Simulation summary

DFT (r2SCAN) run on Ir (Fm-3m, #225), unsupported 3.11-nm-thick nanosheet with (111) faces, made, 14 layers of atoms, upper face decorated with ordered hydrogen adatoms at an areal density of 7.8 nm⁻² finished: z(H) − z(highest film atom) = 1.59 Å, shortest H(ads)–Ir interatomic distance = 1.59 Å